First-principles data

H-Ge(100) (2×1, singly terminated dimer atoms) relative to a-SiO2 at a surface OH coverage of 4.1 nm⁻², initial uptake of RuO4 with no inhibitor, precursor at 10 Pa
functional: transition-state theory on r2SCAN+rVV10 (no better than guessing on published processes)
remark: this method missed its lab check on sticking probabilities; first steps on ideal surfaces, not a film's selectivity; one patch of a glass that a learned potential made; the limits are for a further step that takes 1 s or no time; the slab has a lower form; this approach missed its lab check on selectivity
lower-bound log10 uptake selectivity (rate on H-terminated Ge over rate on SiO2) at 150 °C: 11.3
lower-bound log10 uptake selectivity (rate on H-terminated Ge over rate on SiO2) at 250 °C: 9.9
lower-bound log10 uptake selectivity (rate on H-terminated Ge over rate on SiO2) at 350 °C: 8.8
log₁₀ of the H-terminated Ge to SiO2 uptake-rate ratio at 150 °C (upper limit): 23.4
log₁₀ of the H-terminated Ge to SiO2 uptake-rate ratio at 250 °C (upper limit): 22.0
log₁₀ of the H-terminated Ge to SiO2 uptake-rate ratio at 350 °C (upper limit): 20.8